First-principles data

When C impurity at an interstitial site in the Σ75 asymmetric GB of fcc Ir, θ = 52.2°, (3 -4 0)/(2 -11 10) (number 19 of 160 candidate sites, most stable first, ranked by a machine-learned force field, solute areal density 0.9 nm⁻²) is calculated with DFT (r2SCAN), the shortest carbon-iridium distance is 1.93 angstrom, the C solute Bader net charge is -0.51 e and the Voronoi polyhedron volume of the C impurity is 11.6 Å³.